NiAs-type PdTe, W_Pd, 1/16 substitution by PET-OMat-S (machine-learned potential) => substitution energy 2.13 eV
AgInSe2 [R-3m] by BEEF-vdW => density of states within about 0.4 eV of the Fermi level 0.346 states/eV per atom
YbRu2P2 [I4/mmm], neutral V_P, 25-atom host supercell, chemical potentials taken from the elemental phases by MS-B86bl (remark: doubtful: it includes the strain energy of another functional's geometry) => defect formation energy 4.52 eV
HfVSe3Te [Cm], sheet, 2 layers by MS-PBEl => computed band gap 0.00 eV